First-principles data

Sn$_{3}$Ge$_{7}$Si$_{2}$ (C2), neutral vacant Ge site (site 4 of 6), 36-site supercell, all Δμ = 0 relative to the elemental phases by r²SCAN+SOC (remark: doubtful: it includes the strain energy of another functional's geometry) -> E$_{f}$ 1.2 eV
VSi$_{2}$ (vanadium disilicide) (I4/mmm), neutral vanadium-on-Si antisite, V-rich environment, 27 atoms per supercell by DFT (LDA) (remark: doubtful: it includes the strain energy of another functional's geometry) -> E$_{f}$ 0.4 eV
Bi$_{3}$Pd$_{2}$Ba (R$\bar{3}$m), neutral vacant Ba site, 24-site supercell, all Δμ = 0 relative to the elemental phases by hybrid DFT (HSE06) (remark: doubtful: it includes the strain energy of another functional's geometry) -> E$_{f}$ 3.6 eV
CuPtScMg (F$\bar{4}$3m), neutral Pt-on-Mg antisite, 32-site supercell, all Δμ = 0 relative to the elemental phases by PET-MAD-S 1.6 (machine-learned potential) -> E$_{f}$ 0.0 eV
Pt$_{3}$RhCa$_{2}$Si$_{4}$ (P$\bar{4}$m2), neutral Ca-on-Pt antisite (4-fold site), 40-site supercell, all Δμ = 0 relative to the elemental phases by hybrid DFT (HSE06) (remark: doubtful: it includes the strain energy of another functional's geometry) -> E$_{f}$ 4.0 eV
Rb$_{2}$GeAs$_{2}$ (Ibam), neutral vacant Rb site, 30-site supercell, all Δμ = 0 relative to the elemental phases by MACE-MPA-0 (machine-learned potential) -> E$_{f}$ 1.1 eV
Al$_{3}$RhHf$_{2}$ (R$\bar{3}$m), neutral Al-on-Rh antisite, 24-site supercell, all Δμ = 0 relative to the elemental phases by DFT (r2SCAN) -> E$_{f}$ 1.4 eV
Mg2WRh3 (P4/mmm), neutral O interstitial, 24-atom cell, from the pure elements by hybrid DFT (HSE06) (remark: doubtful: it includes the strain energy of another functional's geometry) -> E$_{f}$ -2.0 eV
Ti$_{3}$CS (Cmcm), neutral O interstitial, 30-site supercell, all Δμ = 0 relative to the elemental phases by DFT-PBEsol -> E$_{f}$ -3.0 eV
LaZnRhGe2 (I-4m2), neutral C interstitial, 25-atom cell, from the pure elements by DFT-PBEsol -> E$_{f}$ 2.8 eV
La$_{6}$Sb$_{3}$As$_{2}$Te (C2/m), neutral vacant As site, 36-site supercell, all Δμ = 0 relative to the elemental phases by r²SCAN+SOC (remark: doubtful: it includes the strain energy of another functional's geometry) -> E$_{f}$ 4.3 eV
KRbSe$_{5}$ (Cm), neutral vacant Rb site, 28-site supercell, all Δμ = 0 relative to the elemental phases by DFT (LDA) (remark: doubtful: it includes the strain energy of another functional's geometry) -> E$_{f}$ 3.5 eV